{"formula": "cubic AgF₆IrRb₂", "sg": "No. 225", "xc": "GLLB-SC", "calculated VBM–CBM gap [eV]": 3.3}
{"formula": "monoclinic Pb₅SeTe₄", "sg": "No. 12", "case": "+2% biaxial strain in the (010) plane", "xc": "HSE06", "calculated VBM–CBM gap [eV]": 1.0}
{"formula": "tetragonal CuSb₂Te₂Tl₃", "sg": "No. 115", "case": "on the lattice of CuIn3Sb2Te2", "xc": "HISS", "calculated VBM–CBM gap [eV]": 0.0}
{"formula": "Pb4S3Te", "sg": "C2/m", "xc": "HSEsol", "calculated VBM–CBM gap [eV]": 0.8}
{"formula": "D019 Ti3In", "sg": "P63/mmc", "xc": "PBEsol+DMFT", "calculated VBM–CBM gap [eV]": 0.0}
{"formula": "cubic CuGaIrPd", "sg": "No. 216", "case": "-1% biaxial strain in the (001) plane", "xc": "rev-vdW-DF2", "calculated VBM–CBM gap [eV]": 0.0}
{"formula": "tetragonal B₂NP", "sg": "No. 115", "xc": "DD-RSH-CAM", "calculated VBM–CBM gap [eV]": 2.2}
{"formula": "SrCuPF", "sg": "P4/nmm", "xc": "GGA-PBEsol", "calculated VBM–CBM gap [eV]": 0.0}
{"formula": "tetragonal BaNi₄Si₄Sr₃", "sg": "No. 107", "case": "at 1 GPa", "xc": "r2SCAN+SOC", "calculated VBM–CBM gap [eV]": 0.0}
{"formula": "orthorhombic H₃Na₂Rb", "sg": "No. 71", "xc": "PBEsol+D3(BJ)+SOC", "calculated VBM–CBM gap [eV]": 2.9}
{"formula": "monoclinic Br₂ClI₃Rb₂Zr", "sg": "No. 8", "case": "+2% uniaxial strain along [001]", "xc": "HISS", "calculated VBM–CBM gap [eV]": 3.3}
{"formula": "monoclinic Al₃As₃GaSb", "sg": "No. 8", "case": "-0.5% biaxial strain in the (100) plane", "xc": "DD-RSH-CAM", "calculated VBM–CBM gap [eV]": 1.6}
{"formula": "orthorhombic Ga₅Zr₃", "sg": "No. 47", "case": "on the lattice of Ti3Ga5", "xc": "HSE06", "calculated VBM–CBM gap [eV]": 0.0}
{"formula": "fluorite-type CoSi₂", "sg": "No. 225", "case": "+6.75% shear strain between [110] and [001]", "xc": "AM05", "calculated VBM–CBM gap [eV]": 0.0}
{"formula": "orthorhombic Mo₄TaTi₃", "sg": "No. 47", "xc": "HSE12s", "calculated VBM–CBM gap [eV]": 0.0}
{"formula": "CuHg2InTe4", "sg": "I-42m", "xc": "r²SCAN", "calculated VBM–CBM gap [eV]": 0.0}